| crystal | case | method | remark | O 1s binding energy shift without final-state effects, relative to the O average in the defect-free film [eV] | defect-induced initial-state shift in the O 1s binding energy of the same atom [eV] |
|---|---|---|---|---|---|
| amorphous form of InGaZnO$_{4}$ | O atom (bonded to 3 In and 1 Ga; 3.08 Å from the defect) at interstitial H (charge -1; as H on metal; nearest metals Zn at 1.7 Å, Ga at 1.9 Å, In at 3.0 Å, In at 3.3 Å and Zn at 3.4 Å) | r²SCAN | not checked against measurements; a learned potential made the glass; usually not the lowest form at this charge; without the cell's charged background, about 0.2 eV higher per unit of positive charge; with the core hole its sign may differ | -0.20 | -0.10 |